{"formula": "SrPdCl6", "sg": "R-3", "xc": "SevenNet-l3i5 (machine-learned potential)", "cell volume per atom [A^3/atom]": 26.5}
{"formula": "Ti8Si2C3N", "sg": "Cm", "case": "+1.5% shear strain between [001] and [010]", "xc": "r2SCAN+rVV10", "density of states within about 0.4 eV of the Fermi energy [states/eV per atom]": 0.436, "E_strained − E_unstrained [meV/atom]": 1.359, "shear stress component [GPa]": 2.335}